Calculated properties

1. LaLuCu<sub>2</sub>O<sub>2</sub>Se<sub>2</sub> in P4mm: HSE06 calculated band gap 2.13 eV
2. YSc4GaN6 in P-3m1: r2SCAN bulk modulus 204 GPa
3. NaScH4 in Cmcm: r2SCAN+D3(BJ) volume 11.2 Å³ per atom
4. Mg<sub>3</sub>BeO<sub>4</sub> in P6<sub>3</sub>mc: PBEsol highest zone-centre vibration of the computed cell 748.5 cm⁻¹, energy of mixing from BeO and MgO in the P63mc structure 57.69 meV/atom, hole mass (harmonic mean over directions) 1.066 m_e